Computed values

NbZnZr2 (P4/mmm, no. 123), (101) face, outermost layer Nb, subsurface Zr
functional: r²SCAN
work function Φ: 3.51 eV

P3Ti4 (I-43d, no. 220), (110) face, outermost layer P, subsurface TiP
functional: r²SCAN
work function Φ: 4.48 eV

B4Mn3 (Immm, no. 71), (011) face, outermost layer Mn, subsurface B
functional: r²SCAN
work function Φ: 3.90 eV

Co2FeSi (Fm-3m), (111) surface, ending in Co over Si
functional: r²SCAN
work function Φ: 3.93 eV